Simulation summary

Crystal	Symmetry	Method	Remark	ΔE_mix vs. C2/m Zn2GeSi2O8 and C2/m Mg2GeSi2O8 [meV atom⁻¹]
monoclinic Ge1 Mg1 O8 Si2 Zn1	Cm, no. 8	r²SCAN+D3(BJ)	doubtful: it includes the strain energy of another functional's geometry	0.287